Computed values

Within DFT (r2SCAN), Ni2ZrGe3(101) surface (I4/mmm, #139) (d_slab = 7.7 Å) is found to have an average DOS within approximately ±0.2 eV of the Fermi level of 0.631 states/eV per atom. Within vdW-DF-C09, AlCu3(10-10) surface (P63/mmc, #194) (d_slab = 8.9 Å) is found to have an average DOS within approximately ±0.2 eV of the Fermi level of 0.299 states/eV per atom. Within hybrid DFT (HSE06), PtScY (P-62m, #189) is found to have an average DOS within approximately ±0.2 eV of the Fermi level of 0.812 states/eV per atom. Ga2Pt2Rh(10-11) surface (P-3m1, #164) (d_slab = 8.8 Å) was studied in mTASK, where its average DOS within approximately ±0.2 eV of the Fermi level equals 0.435 states/eV per atom. Within DFT (r2SCAN), a (100)-oriented film of BiPdCa (around 11 Å in thickness, indices relative to the ordered structure's axes, outermost Bi exchanged for In) is found to have an average DOS within approximately ±0.2 eV of the Fermi level of 0.486 states/eV per atom. Within DFT (r2SCAN), the (110) surface of ZrAu2 (I4/mmm) (10.0 Å film) is found to have an average DOS within approximately ±0.2 eV of the Fermi level of 0.433 states/eV per atom. Within r²SCAN+SOC, La2AsTe(110) surface (P4/mmm, #123) (d_slab = 15.6 Å) (remark: doubtful) is found to have an average DOS within approximately ±0.2 eV of the Fermi level of 0.425 states/eV per atom. Hg2CdTe3 (F222, #22) was studied in v2-sregTM, where its average DOS within approximately ±0.2 eV of the Fermi level equals 0.378 states/eV per atom. Within hybrid DFT (HSE06), CuFeZr3 (C2/m, #12) is found to have an average DOS within approximately ±0.2 eV of the Fermi level of 0.674 states/eV per atom. Within hybrid DFT (HSE06), AlScYMg (F-43m, #216) is found to have an average DOS within approximately ±0.2 eV of the Fermi level of 0.430 states/eV per atom and an avg. Fermi velocity vF of 4.957 10⁵ m/s. Within DFT (PBEsol), Sc2PAs(11-20) surface (R-3m, #166) (d_slab = 5.6 Å) is found to have an average DOS within approximately ±0.2 eV of the Fermi level of 0.472 states/eV per atom. Within BLYP, Cr3V4 (Cm, #8) is found to have an average DOS within approximately ±0.2 eV of the Fermi level of 0.989 states/eV per atom. A (100)-oriented film of Ir8Mo (~8 Å slab cut parallel to {110} of the cubic parent structure, with Co occupying the outermost Ir sites) was studied in DFT (PBEsol), where its average DOS within approximately ±0.2 eV of the Fermi level equals 1.331 states/eV per atom, its spin polarisation of the electronic states near the Fermi level equals -20.31 % and its largest local magnetic moment (spin contribution) equals 1.775 μB. Within HLE17, the (010) surface of Ir2Pt (Cmcm) (11.6 Å film) is found to have an average DOS within approximately ±0.2 eV of the Fermi level of 1.363 states/eV per atom. CuPd3Pt2(101) surface (P4/mmm, #123) (d_slab = 10.7 Å) was studied in DFT (r2SCAN), where its average DOS within approximately ±0.2 eV of the Fermi level equals 1.403 states/eV per atom. Within HISS+SOC, SnAuNiSb(11-20) surface (P3m1, #156) (d_slab = 8.2 Å) is found to have an average DOS within approximately ±0.2 eV of the Fermi level of 0.415 states/eV per atom. Within DFT (r2SCAN), the (100) surface of Zr3SnN (Cmcm) (5.1 Å film) is found to have an average DOS within approximately ±0.2 eV of the Fermi level of 0.755 states/eV per atom. Within WC, the (11-20) surface of MgLaNi2Si2 (P-3m1) (8.2 Å film) is found to have an average DOS within approximately ±0.2 eV of the Fermi level of 0.780 states/eV per atom. Within DFT (PBEsol), a (001) film of Hf2CoNi6 (about 12 Å thick (on the ordered crystal's own axes), with Ru for the outermost Ni) is found to have an average DOS within approximately ±0.2 eV of the Fermi level of 1.085 states/eV per atom. Within DFT (r2SCAN), a (10-10)-oriented film of Ir3Mg2Sb (film thickness ~8 Å, plane indexed on the ordered lattice) is found to have an average DOS within approximately ±0.2 eV of the Fermi level of 0.603 states/eV per atom. InIr2Ti(110) surface (P4/mmm, #123) (d_slab = 10.5 Å) was studied in DFT (PBEsol), where its average DOS within approximately ±0.2 eV of the Fermi level equals 0.571 states/eV per atom. Within DFT (PBEsol), Co2YLa(010) surface (Amm2, #38) (d_slab = 6.0 Å) is found to have an average DOS within approximately ±0.2 eV of the Fermi level of 1.165 states/eV per atom. IrTa(101) surface (I41/amd, #141) (d_slab = 10.6 Å) was studied in r²SCAN+rVV10, where its average DOS within approximately ±0.2 eV of the Fermi level equals 0.750 states/eV per atom. Within r²SCAN+SOC, Pd3Ge(010) surface (Pnma, #62) (d_slab = 7.8 Å) is found to have an average DOS within approximately ±0.2 eV of the Fermi level of 0.464 states/eV per atom.